First-principles data

formula  system  functional  dTS(H–C) of the bond formed in the reaction [Å]  dTS(Ru–O) of the bond formed in the reaction [Å]  O–H separation at the saddle point for the bond that breaks [Å]  smallest of the 5 scissile ruthenium–carbon bond distances at the transition state [Å]  longest ruthenium–carbon distance in the transition state among the 5 such bonds broken in the reaction [Å]  lower bound on ν_imag of the transition state [cm^-1]
hydroxylated ZrO2(-111) in the monoclinic phase, with 4.5 bridging OH/nm²  reaction O-H* + Ru(dmpd)2 → O-Ru(dmpd)* + Hdmpd (Ru(dmpd)2 = bis(2,4-dimethylpentadienyl)ruthenium), 1.33 nm² cell  r2SCAN+rVV10  1.12  3.03  1.90  2.20  2.68  106